{"formula": "Ba2Se3(010) slab", "sg": "P-1", "case": "19.6 Å thick layer", "xc": "HSE06 hybrid DFT", "mean distance to the nearest neighbour [Å]": 2.870, "distance between the film's outermost nuclei [Å]": 18.35, "shortest distance between two atoms [Å]": 2.430}
{"formula": "Bi2Pd", "sg": "Pa-3", "xc": "r2SCAN meta-GGA", "lattice constant a [Å]": 6.773}